1. TbHO (space group Pnma): DFT-PBE energy of formation -2.2 eV/atom
2. Mo2W2Na2O13 (space group Fmm2): DFT-r2SCAN energy of formation -2.2 eV/atom
3. Hg2GeF6 (space group P-1): r²SCAN+rVV10 energy of formation -2.1 eV/atom
4. Fe6TiGe6 (space group P6/mmm): DFT-r2SCAN energy of formation -0.1 eV/atom
5. MoBrCl2 (space group Cmcm): r²SCAN+U+rVV10 energy of formation -1.1 eV/atom
6. TiMn2NiO6 (space group R3): r²SCAN+rVV10 energy of formation -2.3 eV/atom
7. Lu2CaS4 (space group Pnma): DFT-HSE06 energy of formation -2.2 eV/atom
8. Sn2Mg3P4Po (space group P1): r²SCANh energy of formation -0.5 eV/atom